Cu2AlTeSe2 (Cmc21); DFT-r2SCAN; avg. Bader vol. (Cu) 15.3 Å³; avg. Bader vol. (Al) 7.5 Å³; avg. Bader vol. (Te) 39.5 Å³; avg. Bader vol. (Se) 30.1 Å³